DFT results

formula & system & method & remark & result \\
\hline
polar orthorhombic (Pca21) HfO₂ with Gd on 12.5% of the cation sites and F on 6.25% of the anion sites & zero stress, single Hf₂₈Gd₄O₆₀F₄ SQS, homogeneous polarization switching via the tetragonal phase & HSE06 on r2SCAN+rVV10 geometries & 4f levels left out & calculated band gap (at the transition state) 6.25 eV \\
layered hexagonal AlN alloyed with Ca and Zr (8.33% and 8.33% of the cation sublattice, respectively), flat layers imposed & in-plane lattice fixed to that of wurtzite (0001) at -3% biaxial strain, one Al₄₀Ca₄Zr₄N₄₈ special quasirandom structure & PBEsol & the same calculation in HSE06 missed its lab check & calculated band gap (counting any defect levels) 2.04 eV \\
Hf₀.₅Zr₀.₅O₂:Ti (Pca2₁, Ti on 12.5% of cation sites) & coherent with the (001) plane of the polar phase at -2% biaxial strain, in its own most stable orientation, one SQS supercell (Hf₁₄Zr₁₄Ti₄O₆₄) & HSE06 on r2SCAN+rVV10 geometries & not checked against measurements & calculated band gap (counting any defect levels) 4.63 eV \\
Sc- and Mo-codoped o-HfO₂ (Pca2₁), Sc at 12.5% and Mo at 6.25% of the cation sublattice & σ = 0, one Hf₂₆Sc₄Mo₂O₆₄ SQS supercell, coherent polarization reversal with polar/spacer layer exchange & HSE06 on r2SCAN+rVV10 geometries & another path to the same state is lower & calculated band gap (at the transition state) 3.43 eV \\
perovskite (SrHfO₃)_8 cell with La occupying 1 and Na occupying 1 of the Sr positions & unstressed, most stable arrangement identified, Pm space group & HSE06 on r2SCAN+rVV10 geometries & not checked against measurements & calculated band gap 5.94 eV \\
antipolar orthorhombic HfO₂ (Pbca) with 3.12% N substitution on the anion sublattice and 1.56% compensating vacancies on the O sublattice & epitaxially constrained to the polar phase's 0% biaxially strained (111) plane, in its own most stable orientation, Hf₃₂O₆₁N₂ cell & r2SCAN+rVV10 & not checked against measurements & calculated band gap (counting any defect levels) 3.75 eV \\
perovskite (CaTiO₃)_8 containing 2 Ca-site Nd and 2 Ti-site Al & SQS (one configuration), zero-stress relaxation, space group Pm & LDA & not checked against measurements; 4f levels left out & calculated band gap 2.25 eV \\
AlN (wurtzite), Zn content 12.5% and Sn content 12.5% of cation sites & σ = 0, single SQS configuration, Al₃₆Zn₆Sn₆N₄₈ & HSE06 on r2SCAN+rVV10 geometries & this method missed its lab check & calculated band gap (counting any defect levels) 2.65 eV \\